| Compound | Space group | System | Theory | Remark | Result |
|---|---|---|---|---|---|
| alpha-Al<sub>2</sub>O<sub>3</sub> | R-3c | Te-for-O substitution, net spin moment: 1 μB for charge +5, 0 μB for charge +4, metastable defect configuration for charge +4 | HSE06 hybrid DFT | it has rearranged away from the named sites; an unsure charge correction; such values missed their lab check | relaxation energy in charge state +5, from the equilibrium geometry of charge state +4 1.30 eV; electron–phonon coupling strength (Huang–Rhys factor) in charge state +5, from the geometry of charge state +4 30; ħω_eff, charge state q = +5, along the +5/+4 configuration coordinate 35 meV; relaxation energy in charge state +4, from the equilibrium geometry of charge state +5 1.29 eV; electron–phonon coupling strength (Huang–Rhys factor) in charge state +4, from the geometry of charge state +5 26; ħω_eff, charge state q = +4, along the +5/+4 configuration coordinate 40 meV |
| clean Si-Co-Si trilayer-terminated CoSi<sub>2</sub>(111) | - | surface Si atom (bonded to 3 Co and Si, and to Cl and Mo of the adsorbate; 0.1 Å above the adsorbate-free surface's top heavy atom) beside reacted MoOCl4 (split into Cl2MoO (on Co and Si), Cl (on Si) and Cl (on Co and Si)), adsorption density 0.91 nm⁻² | PBEsol ΔSCF on r2SCAN+rVV10 geometries | its lab check passed, but had no case like this; other products may be lower | Si 2p3/2 BE (vs. E<sub>F</sub>, one-point calibration to experiment) 99.89 eV; Si 2p3/2 core-level shift with respect to the substrate line 0.31 eV |
| InGaZnO<sub>4</sub> | - | recoil event initiated on the oxygen sublattice, layered, Ga/Zn-ordered structure, axes b < a < c, bonded to 1 Ga and 3 In, 182-atom cell at 0 K, kicked along [-1 0.76 0.51], 20° from pointing at a bonded neighbour, on a line that passes 0.8 Å from the In atom 2.1 Å ahead | r2SCAN molecular dynamics | this method missed its lab check in oxides; may be off, as a trajectory didn't conserve energy well; may depend on the k-points and the cell's size | threshold displacement energy for any permanent damage 28.4 eV; minimum recoil energy to create a vacancy–interstitial pair of either the recoiling atom or another atom 28.4 eV |
| MgZnSe<sub>2</sub> | P-4m2 | Pd-for-Zn substitution, ordered phase of the alloy | r2SCAN+rVV10 | - | net atomic charge of Pd from Bader analysis, defect charge state +1 0.37 e; net atomic charge of Pd from Bader analysis, defect charge state 0 0.31 e; net atomic charge of Pd from Bader analysis, defect charge state -1 0.13 e; net atomic charge of Pd from Bader analysis, defect charge state -2 -0.31 e |
| (100) surface of Si<sub>0.5</sub>Ge<sub>0.5</sub> in the 2×1 reconstruction with one H at each end of every dimer | - | etch step (*Ge)(*Si)(*SiH)GeH + H2O2(g) → (*Ge)(*Si)GeH(OH) + *SiH(OH) (H2O2 breaking the Ge-Si dimer bond), Ge bound before reaction to one H (1.54 Å), two Si (2.40 and 2.46 Å) and another Ge (2.44 Å), of which the 2.46 Å bond breaks, 1.22 nm² in-plane cell | RPBE//r2SCAN+rVV10 | not checked against measurements; one random arrangement of the alloy | energy of reaction (infinitely separated reactants to product) -3.83 eV |
| Os<sub>2</sub>Al<sub>3</sub> | I4/mmm | self-supporting film (orientation (101), thickness 1.27 nm), 21-layer slab, Al-terminated on both sides, outermost Al–Al interlayer spacing 0.59 Å before relaxation | r2SCAN meta-GGA | not checked against measurements; magnetic here, unlike the bulk, perhaps spuriously | energy ΔE above the bulk crystal at T = 0 K with Al metal as the reservoir for atoms in excess of stoichiometry 0.246 eV/atom; E<sub>excess</sub>/A<sub>nominal</sub> at 0 K (surplus atoms vs. metallic Al) 1.84 J m⁻² |
| elementary step Pt(acac)2* + O* → Pt(CH<sub>3</sub>C(O)CHC(CH<sub>2</sub>)O)(acac)* + OH* over Pt(111) | - | acac: acetylacetonate | harmonic transition-state theory on r2SCAN+rVV10//rev-vdW-DF2 | the same calculation in rev-vdW-DF2 missed its lab check on barriers; the barrier may be too low, as DFT didn't follow the whole path | log10(k<sub>f</sub>/s⁻¹) at 200 °C, per site at unit coverages 4.0; log10(k<sub>f</sub>/s⁻¹) at 300 °C, per site at unit coverages 5.4; log10(k<sub>f</sub>/s⁻¹) at 400 °C, per site at unit coverages 6.5; lg(k<sub>rev</sub>/s⁻¹) at 300 °C, site-normalised, unit coverages 2.8 |
| the aqueous cleavage of the Si-H bond of Si(SiH3)(OH)2-H (a cluster model of silicon) by OH⁻ with N(CH3)4⁺ | - | 3 further explicit waters, etchant at 1 mol/L, its parts already together, associative path | PBE0-D3(BJ)/SMD//B3LYP-D4 | this method missed its lab check | Gibbs free energy of association of the separated reactants into the reactant complex at 25 °C -18.8 kJ/mol; ΔG(separated reactants → intermediate adduct) at 25 °C 6.5 kJ/mol; relative Gibbs energy of TS2 (Si-H cleavage and H transfer, 25 °C, separated reactants = 0) 26.6 kJ/mol; G<sub>rel</sub> of the product complex (25 °C, reference: infinitely separated reactants) -101.1 kJ/mol |
| a-InGaZnO (In:Ga:Zn = 4:1:1) | - | Ga atom (with a share of the trapped electrons; neighbours O at 1.85, 1.87 and 1.90 Å; nearest metal In at 2.79 Å; 1.66 Å from the defect) at an O vacancy with one H 3.7 Å away (charge -1; as H on metal; the missing O was bonded to 4 In; the metals nearest to the vacant site are Ga at 1.7 Å, In at 1.7 Å, In at 1.8 Å, In at 3.2 Å and Zn at 3.6 Å) | LAK on r2SCAN geometries | such values missed their lab check; a learned potential made the glass; it may ionize in a larger cell; metals trap two of the electrons, and in HSE06 such forms are almost never as stable as charge +1; the sign means little, as η is near 1 | ⁷¹Ga quadrupole coupling C_Q (eQV_zz/h) -10.2 MHz; η<sub>Q</sub> 0.93 |
| bixbyite In<sub>2</sub>O<sub>3</sub> | Ia-3 | Tc-for-In substitution, charge +3, spin 1/2, on the In site with 6 O at a mean 2.19 Å, about C2 symmetry, nucleus: Tc with 6 O at 1.78 to 2.18 Å, part of the defect and with the most spin | PBEsol on HSE06 geometries | not checked against measurements | ⁹⁹Tc nuclear quadrupole coupling constant (NQCC), eQV_zz/h -14.2 MHz |
| clean m-HfO<sub>2</sub>(001) | - | surface O atom (bonded to 2 Hf, and to Si of the adsorbate; 0.2 Å below the adsorbate-free surface's top heavy atom; one of 2 alike) beside intact adsorbed Si2Cl6, adsorption density 0.95 nm⁻² | r2SCAN on r2SCAN+rVV10 geometries | the surface is metastable, as it has a lower form; at best metastable, as a reacted form is lower | Bader atomic charge q(O) in the electronic ground state -1.47 e; QTAIM charge of O in the presence of the core hole, including the hole's charge -0.89 e; difference between the highest and lowest initial-state O 1s shifts of like atoms 0.24 eV |
| reaction of AlH(C<sub>2</sub>H<sub>5</sub>)<sub>2</sub> with H<sub>2</sub> to form AlH<sub>2</sub>(C<sub>2</sub>H<sub>5</sub>) and C<sub>2</sub>H<sub>6</sub> in the gas phase | - | - | PBE0-D3(BJ)//ωB97X-D3(BJ) | the same calculation in ωB97M-V missed its lab check on activation energies | enthalpy of the singlet transition state relative to the separated reactants at 298 K 84.3 kJ/mol |